1. Ag5Al (space group #65): PET-MAD-S 1.6 (machine-learned potential) formation energy 0.00 eV per atom
2. MgCdCu2O4 (space group Cmmm): DFT (LDA) (remark: doubtful: it includes the strain energy of another functional's geometry) energy of mixing from MgCd3O4 and MgCu3O4 in the Cmmm structure 28.37 meV/atom
3. TiS (space group P-6m2), Zr substituting for Ti, 1 in 18: DFT-PBEsol density of states within about 0.4 eV of the Fermi level 0.320 states/eV per atom
4. Au6Cu2Ga (space group #12): DFT-r2SCAN lattice constant a 8.680 Å, lattice constant b 4.126 Å, lattice constant c 8.318 Å
5. ordered Hg0.8Zn0.2S (space group #119): SevenNet-0+D3(BJ) (machine-learned potential) elastic constant C44 17.86 GPa, Poisson's ratio (Hill average) 0.401, longitudinal speed of sound in a polycrystal 3.248 km/s, transverse speed of sound in a polycrystal 1.321 km/s, elastic Debye temperature 153.1 K
6. YAB (YAl3B4O12) (space group R32), In substituting for B (site 1 of 2), 1 in 8: DFT-HSE06 lattice constant a 9.486 Å, lattice constant c 7.270 Å, mean distance from the doped site to its 3 nearest neighbours 1.952 Å, change in volume per atom 5.200 %
7. WRu3CoSi5 (space group P4mm), (110) surface, 6.2 Å film: DFT-HSE06 (remark: doubtful: the k-mesh, or the interpolation on it, may be too coarse) work function 4.88 eV
8. Fe6Co4PdNi (space group #99), point defect Mn_Fe (site 6 of 6), x_Mn = 16.7%: DFT-HSE06 (remark: doubtful: the cell isn't fully relaxed) density of states within about 0.4 eV of the Fermi level 0.310 states/eV per atom, spin polarisation near the Fermi level -27.61 %, net spin moment of the cell 28.45 μB, largest spin moment on one atom 3.853 μB
9. CaCdPb (space group P-62m), (10-10) surface, 20.0 Å film: PET-OMat-S (machine-learned potential) surface energy 0.61 J/m²
10. K2NiF4 (space group #139), (001) facet, 6.5-Å-thick slab: DFT-r2SCAN (remark: not the ground state) largest spin moment on one atom 1.723 μB
11. PdAu2Sn4 (space group #12): DFT-HSE06 computed band gap 0.00 eV
12. Pt4Ag2SeS5 (space group #8): PET-OMat-S+D3(BJ) (machine-learned potential) transverse speed of sound in a polycrystal 1.690 km/s, elastic Debye temperature 214.8 K
13. Ca2AlTaO6 (space group P21/c), (010) surface, 10.8 Å film: rev-vdW-DF2 electron affinity 2.76 eV
14. ilmenite-type ZnGeO3: PBEsol+U computed widest gap near the Fermi level 2.824 eV, computed gap between filled and empty levels 2.824 eV
15. BaAuGe, (11-20) film, about 9 Å thick (on the ordered crystal's own axes): DFT-PBEsol work function 3.22 eV
16. Ca4Mg (space group #114): WC density of states within about 0.2 eV of the Fermi level 1.143 states/eV per atom
17. TaAlB (space group #15), point defect Ga_B, 1 in every 10 substituted: DFT-HSE06 (remark: doubtful: it includes the strain energy of another functional's geometry) substitution energy 2.97 eV
18. LiAgAl2Se4 (space group #82): PET-OMAD-S (machine-learned potential) volume 23.4 Å³ per atom
19. Nb4W5Mo (space group P4/mmm): HLE17 density of states within about 0.4 eV of the Fermi level 0.610 states/eV per atom
20. SrGa2S2Se2 (space group Cccm), neutral Ga vacancy, 42-atom cell: MS1 net spin moment of the cell 1 μB, largest spin moment on one atom 0.311 μB
21. NiCr2TiO6 (space group #146): r²SCAN+rVV10 largest spin moment on one atom 2.581 μB
22. K2MnHgCl6 (space group P-1), (110) surface, 14.4 Å film: DFT-HSE06 (remark: not the ground state) mean distance to the nearest neighbour 2.500 Å, distance between the film's outermost nuclei 16.38 Å, shortest distance between two atoms 2.304 Å
23. TaNiGe (space group Pnma), (001) surface, 14.2 Å film: MACE-MPA-0 (machine-learned potential) surface energy 2.24 J/m²
24. Ni3InC (space group R-3m), Cl substituting for C, 1 in 7: DFT-HSE06 (remark: doubtful: it includes the strain energy of another functional's geometry) substitution energy 0.74 eV